Calculated properties

RuCo$_{2}$Ni$_{2}$ (No. 12) was studied in DFT (LDA), where its magnetic moment per atom equals 0.79 μB/atom. Within OFR2, SrLaVO$_{4}$ (No. 65) is found to have a magnetic moment per atom of 0.29 μB/atom. Within DFT (r2SCAN), MoFe$_{4}$Au (No. 216) (remark: doubtful) is found to have a magnetic moment per atom of 1.36 μB/atom. Within rev-vdW-DF2+SOC, TiMn$_{2}$S$_{6}$ (No. 12) is found to have a magnetic moment per atom of 0.61 μB/atom. Mn$_{2}$Hf$_{2}$CSi$_{2}$ (No. 139) was studied in DFT (r2SCAN), where its magnetic moment per atom equals 0.38 μB/atom. Within OFR2, NiAg2Cu4 (R3m) is found to have a magnetic moment per atom of 0.02 μB/atom. Ag2CoSnS4 (I-4) (+0.5% biaxial strain in the (001) plane) was studied in HSEsol, where its magnetic moment per atom equals 0.00 μB/atom. FeZn$_{12}$ (No. 204) was studied in HSE12s, where its magnetic moment per atom equals 0.23 μB/atom.